Calculated properties

- Ru12AlGa2 (I4/m): PET-OMat-S (machine-learned potential) bulk modulus 246 GPa
- Bi2SnY4 (I-42d, #122), Al_Sn defect, 1 in 4: HSE06 hybrid DFT substitution energy 1.1 eV